Ag3Cu3Sn2 [Pm], -1% biaxial strain in the (001) plane; GGA-PBEsol; near-Fermi-level density of states (DOS, window half-width ≈ 0.2 eV) 0.251 states/eV per atom; strain energy per atom 1.300 meV/atom; mean in-plane stress σ$_{∥}$ (positive = tensile) -1.266 GPa
AuYSb$_{2}$ [P4/nmm, tetragonal]; GGA-PBEsol; near-Fermi-level density of states (DOS, window half-width ≈ 0.2 eV) 0.321 states/eV per atom